Simulation summary

Calculations on P on In's site next to P on In's site in zinc-blende InP (F-43m) (charge -1, spin 1/2, about C1 symmetry, nucleus: P with 3 P at 2.22 to 2.26 Å, part of the defect, 4.81 Å from the atom with the most spin) with hybrid DFT (HSE06) (remark: this charge is never the stable one; rough, as it's sensitive to the k-mesh; the isotropic part lacks core polarization) yield an isotropic hfcc a(³¹P) of -7.91 MHz and a dipolar ³¹P hyperfine coupling T (A∥ = A_iso + 2T) of 2.59 MHz. Calculations on P-site O paired with Ga-site Zn in zincblende GaP (No. 216) (charge -1, spin 1/2, about Cs symmetry, nucleus: P with 4 Ga at 2.35 to 2.39 Å, 2.39 Å from the atom with the most spin) with DD-PBE0 on HSE06 geometries (remark: this charge is never the stable one; the isotropic part lacks core polarization) yield an isotropic hfcc a(³¹P) of 80.7 MHz and a dipolar ³¹P hyperfine coupling T (A∥ = A_iso + 2T) of 14.0 MHz.